Computed values

Q: What does r2SCAN+rVV10 give for HgBi2F12 (#2)?
A: The electron effective mass is 0.69 electron masses.